DFT results

[r2SCAN] ScHfFeCo (space group P4mm): Co quadrupolar coupling magnitude = 16.2 MHz, position of the highest-frequency peak in the cobalt NQR spectrum = 3.47 MHz
[r2SCAN+rVV10] BaAg2SiSe2S2 (space group C2, no. 5): S quadrupolar coupling magnitude = 15.8 MHz, position of the highest-frequency peak in the sulfur NQR spectrum = 8.70 MHz